Computed values

DFT-LDA gives InGa2Al3P6 (space group R3) a volume per atom of 20.8 Å3/atom.
MS2 predicts that AgInGeSe4 (space group I-4) (remark: doubtful: it includes the strain energy of another functional's geometry) has a ΔHf of -0.35 eV atom⁻¹.